formula & system & functional & distance from the Sr atom to its nearest neighbour, C (charge +2) [Å] & displacement of the Sr atom from the lattice site (charge +2) [Å] & distance from the Sr atom to its nearest neighbour, C (charge +1) [Å] & displacement of the Sr atom from the lattice site (charge +1) [Å] & distance from the Sr atom to its nearest neighbour, C (charge 0) [Å] & displacement of the Sr atom from the lattice site (charge 0) [Å] \\
\hline
4H-silicon carbide & Sr-on-Si substitution (Sr_Si), at the 2a Wyckoff position with 4 C nearest neighbours, average distance 1.88 Å & HSE06 & 2.34 & 0.05 & 2.32 & 0.06 & 2.31 & 0.20 \\